First-principles data

Compound  Space group  Functional  Result
ZrSSe  No. 186  r²SCAN+rVV10  elastic constant C13 8.92 GPa; elastic constant C33 35.20 GPa; elastic constant C44 6.92 GPa; Poisson's ratio (Hill average) 0.249
manganese silver thallium telluride MnAgTl2Te4  No. 121  DFT (PBEsol)  elastic constant C13 31.45 GPa; elastic constant C33 38.16 GPa; elastic constant C44 13.46 GPa; largest spin moment on one atom 3.859 μB; Poisson's ratio (Hill average) 0.384; longitudinal speed of sound in a polycrystal 2.675 km/s